DFT results

gaseous Mo(NtBu)2H2, name: bis(tert-butylimido)dihydridomolybdenum / ωB97M-V without VV10//ωB97X-D3(BJ) / μ 2.18 D
gaseous Mo(SiCl3)Cl4 / ωB97X-D3(BJ) / dipole moment μ 1.46 D
gaseous Sc(MeCp)3 / ωB97X-D3(BJ) / dipole moment μ 0.89 D
gaseous Al(SiH3)Cl2 / ωB97X-D3(BJ) / dipole moment μ 1.48 D
gaseous C8H18Br4Si2 (SMILES CC(C)(C)[Si](Br)(Br)[Si](Br)(Br)C(C)(C)C), from the crystal with space group P-1, 1 formula unit per primitive cell / rev-vdW-DF2 / dipole moment μ 0.00 D / mean bond length ⟨d(Si–Br)⟩ 2.256 Å / mean bond length ⟨d(Si–C)⟩ 1.913 Å / mean Si-Si bond length 2.374 Å
gaseous [In(OiPr)]2 / PBE0-D3(BJ) / dipole moment 0.00 D / highest occupied molecular orbital (HOMO) energy -5.68 eV / calculated frontier orbital energy gap 4.68 eV / ZPE correction to the electronic energy 512.2 kJ mol⁻¹ / standard-state entropy at 298 K 517 J/(mol K) / harmonic IR peak position of the most intense band 1163 1/cm
gaseous Al2(C5H8N3)2(Me)4 (C5H8N3 has SMILES C1CN2CC[N-]C2=N1), from the crystal with space group P-1, 2 formula units per primitive cell, an ordered model of a disordered crystal / rev-vdW-DF2 / dipole moment μ 5.08 D / mean bond length ⟨d(Al–N)⟩ 1.932 Å / mean bond length ⟨d(Al–C)⟩ 1.981 Å
gaseous FeCpCl(CO)2 / PBE0-D3(BJ) / dipole moment 5.33 D / highest occupied molecular orbital (HOMO) energy -6.69 eV / calculated frontier orbital energy gap 5.14 eV / ZPE correction to the electronic energy 275.1 kJ mol⁻¹ / standard-state entropy at 298 K 423 J/(mol K) / harmonic IR peak position of the most intense band 2132 1/cm
isolated Na⁰–Br⁰ atom pair, lowest electronic state found, positive if the Br end is positive / scalar-relativistic r2SCAN / μ at 0.2 Å separation -0.22 D / μ at 0.25 Å separation -0.53 D / μ at 0.3 Å separation 0.07 D / μ at 0.35 Å separation 1.74 D / μ at 0.4 Å separation 2.13 D / μ at 0.45 Å separation 2.60 D
gaseous AsH2(NHtBu) / PBE0-D3(BJ) / dipole moment 1.12 D / highest occupied molecular orbital (HOMO) energy -6.76 eV / calculated frontier orbital energy gap 6.42 eV / ZPE correction to the electronic energy 405.3 kJ mol⁻¹ / standard-state entropy at 298 K 381 J/(mol K) / harmonic IR peak position of the most intense band 2109 1/cm
isolated Zr⁰–Xe⁰ atom pair, lowest electronic state found, positive if the Xe end is positive / scalar-relativistic r2SCAN / μ at 0.8 Å separation 2.11 D / μ at 0.9 Å separation 3.08 D / μ at 1 Å separation 2.77 D / μ at 1.1 Å separation 2.39 D / μ at 1.2 Å separation 1.68 D / μ at 1.3 Å separation 1.08 D
gaseous BH(NMe2)2 / PBE0-D3(BJ) / dipole moment 1.07 D / highest occupied molecular orbital (HOMO) energy -5.86 eV / calculated frontier orbital energy gap 5.67 eV / ZPE correction to the electronic energy 472.2 kJ mol⁻¹ / standard-state entropy at 298 K 385 J/(mol K) / harmonic IR peak position of the most intense band 1584 1/cm
gaseous c-C3F6O, name: hexafluoropropylene oxide / ωB97M-V without VV10//ωB97X-D3(BJ) / μ 0.43 D / rotationally averaged electronic polarisability in the static limit 6.66 Å^3
gaseous W(NtBu)2(NH2)2 / PBE0-D3(BJ) / dipole moment 0.06 D / highest occupied molecular orbital (HOMO) energy -6.27 eV / calculated frontier orbital energy gap 5.86 eV / ZPE correction to the electronic energy 799.1 kJ mol⁻¹ / standard-state entropy at 298 K 584 J/(mol K) / harmonic IR peak position of the most intense band 1307 1/cm
gaseous SiHI2CH3 / ωB97X-D3(BJ) / dipole moment μ 1.86 D
gaseous SeCl(NEt2) / PBE0-D3(BJ) / dipole moment 2.91 D / highest occupied molecular orbital (HOMO) energy -6.48 eV / calculated frontier orbital energy gap 4.79 eV / ZPE correction to the electronic energy 369.0 kJ mol⁻¹ / standard-state entropy at 298 K 410 J/(mol K) / harmonic IR peak position of the most intense band 349 1/cm